Simulation summary

rVV10 run on VB2F8 (#12), neutral Li interstitial, 33-atom supercell, referenced to the pure elements finished: formation energy E_f = -0.70 eV
HSE run on Cd6S5Se (Pmmm), neutral Cd vacancy (site 3 of 4), 24-atom cell, from the pure elements (remark: doubtful: it includes the strain energy of another functional's geometry) finished: formation energy E_f = 3.51 eV
r²SCAN run on In2PSb (#6), neutral P vacancy defect (site 2 of 3), 24-atom supercell, referenced to the pure elements finished: formation energy E_f = 2.60 eV
HSE run on Ag3BiSe4 (Pmn21), neutral Se vacancy (site 1 of 3), 32-atom cell, from the pure elements (remark: doubtful: it includes the strain energy of another functional's geometry) finished: formation energy E_f = 0.28 eV
DFT-LDA run on Al4SrBa (#216), neutral Ba vacancy defect, 24-atom supercell, referenced to the pure elements (remark: doubtful: it includes the strain energy of another functional's geometry) finished: formation energy E_f = 2.32 eV
DFT-LDA run on Al2InBAs4 (#160), neutral antisite As on the Al sublattice (site 2 of 2), 32-atom supercell, referenced to the pure elements (remark: doubtful: it includes the strain energy of another functional's geometry) finished: formation energy E_f = 2.18 eV
GGA-PBEsol run on Al2HgPo4 (#82), neutral Al vacancy defect (site 1 of 2), 35-atom supercell, referenced to the pure elements (remark: doubtful) finished: formation energy E_f = 1.95 eV
DFT-LDA run on Al7Ag (#166), neutral Al self-interstitial, Ag-rich case, periodic cell with 32 atoms (remark: doubtful: it includes the strain energy of another functional's geometry) finished: formation energy E_f = 2.70 eV
GGA-PBEsol run on VRb2F4 (#139), neutral F vacancy defect (next to 2 V), 28-atom supercell, referenced to the pure elements finished: formation energy E_f = 6.12 eV
HSE run on CuAsO4 (#15), neutral antisite Cu on the As sublattice, 36-atom supercell, referenced to the pure elements finished: formation energy E_f = 7.33 eV
GGA-PBEsol run on Ti6CSb2 (#189), neutral Sb self-interstitial, 27-atom supercell, referenced to the pure elements finished: formation energy E_f = 1.29 eV
r²SCAN run on Sn3Pd4LaBa2 (#115), neutral Pd vacancy defect (site 3 of 3), 30-atom supercell, referenced to the pure elements finished: formation energy E_f = 1.50 eV
SCAN+rVV10 run on SrAs (#187), neutral He interstitial, As-rich case, periodic cell with 32 atoms (remark: doubtful: it includes the strain energy of another functional's geometry) finished: formation energy E_f = 0.36 eV
r²SCAN run on MoTiV2S8 (#25), neutral antisite Mo on the vanadium sublattice (site 1 of 2), 24-atom supercell, referenced to the pure elements (remark: doubtful: it includes the strain energy of another functional's geometry) finished: formation energy E_f = 0.54 eV
SCAN+rVV10 run on InSc4GeC2 (#187), neutral Ge self-interstitial, 32-atom supercell, referenced to the pure elements (remark: doubtful: it includes the strain energy of another functional's geometry) finished: formation energy E_f = 1.18 eV
SevenNet-l3i5 (machine-learned potential) run on Ni9PtMn2 (#65), neutral Ni vacancy defect (site 4 of 4), 24-atom supercell, referenced to the pure elements finished: formation energy E_f = 1.12 eV